Calculated properties

Compound; System; Method; Remark; Result
fluorite-type PtSn2; at the r2SCAN equilibrium geometry; r2SCAN + Boltzmann transport with a constant mean free path; "this method missed its lab check; the mean Hall coefficient's sign depends on the scattering that is assumed; the bands' parts of the mean Hall coefficient nearly cancel, so unequal scattering could change even its sign"; weak-field ordinary Hall coefficient at 295 K -1.16 ×10⁻¹⁰ m³/C
clean Ir(111); "C atom (in C14H17Ru; bonded to 3 C and Ru) of reacted Ru(EtCp)2 (split into C14H17Ru (on Ir) and H (on Ir)), areal coverage of 0.98 per square nanometer"; r2SCAN on r2SCAN+rVV10 geometries; other products may be lower; "C Bader charge (ground state) -0.13 e; QTAIM charge of C in the presence of the core hole, including the hole's charge -1.19 e; Bader electrons gained by the adsorbate upon core-hole creation (overestimates the charge transfer) 0.86"